DFT results

## Sr2ZnGa3Al4 (P-4m2)
r²SCAN results
first-neighbor distance r(Ga–Al): 2.57 Å
first-neighbor distance r(Zn–Al): 2.61 Å
first-neighbor distance r(Sr–Al): 3.34 Å

## LaCoRhAs2 (P4/nmm)
r²SCAN results
first-neighbor distance r(Co–As): 2.36 Å
first-neighbor distance r(Rh–As): 2.55 Å
first-neighbor distance r(La–As): 3.14 Å

## Ca$_{4}$CrCo$_{2}$C$_{5}$ (C2/m)
r²SCAN results
C–C nearest-neighbor distance: 1.30 Å
first-neighbor distance r(Co–C): 1.80 Å
first-neighbor distance r(Cr–C): 1.94 Å
first-neighbor distance r(Ca–C): 2.54 Å

## Mg$_{3}$Cu$_{2}$ (P$\bar{3}$m1)
r²SCAN results
first-neighbor distance r(Mg–Cu): 2.60 Å